DFT results

Q: What does r²SCAN+SOC give for orthorhombic Ba1 Si1 (Cmcm, orthorhombic) (r2SCAN structure, axes c < a < b)?
A: The areal ballistic conductance for transport normal to the (001) plane is 0.147 ×10¹⁵ S/m², the areal ballistic conductance for transport normal to the (100) plane is 0.0779 ×10¹⁵ S/m², the areal ballistic conductance for transport normal to the (010) plane is 0.0563 ×10¹⁵ S/m², the areal ballistic conductance for transport normal to the (110) plane is 0.0801 ×10¹⁵ S/m², the areal ballistic conductance for transport normal to the (101) plane is 0.126 ×10¹⁵ S/m² and the areal ballistic conductance for transport normal to the (011) plane is 0.141 ×10¹⁵ S/m².

Q: What does LAK give for hexagonal Ge1 Hf1 Ru1 (P-62m, hexagonal) (r2SCAN structure)?
A: The areal ballistic conductance for transport normal to the (0001) plane is 0.757 ×10¹⁵ S/m², the areal ballistic conductance for transport normal to the (10-10) plane is 0.180 ×10¹⁵ S/m², the areal ballistic conductance for transport normal to the (11-20) plane is 0.177 ×10¹⁵ S/m² and the areal ballistic conductance for transport normal to the (10-11) plane is 0.654 ×10¹⁵ S/m².

Q: What does PBEsol give for Zr2TlC (P63/mmc) (r2SCAN structure)?
A: The areal ballistic conductance for transport normal to the (0001) plane is 0.150 ×10¹⁵ S/m², the areal ballistic conductance for transport normal to the (10-10) plane is 0.421 ×10¹⁵ S/m², the areal ballistic conductance for transport normal to the (11-20) plane is 0.405 ×10¹⁵ S/m² and the areal ballistic conductance for transport normal to the (10-11) plane is 0.415 ×10¹⁵ S/m².

Task: estimate the LAK result for orthorhombic Al1 Lu2 Si2 (Immm, orthorhombic) (r2SCAN structure, axes a < b < c).
Answer: areal ballistic conductance for transport normal to the (111) plane 0.519 ×10¹⁵ S/m²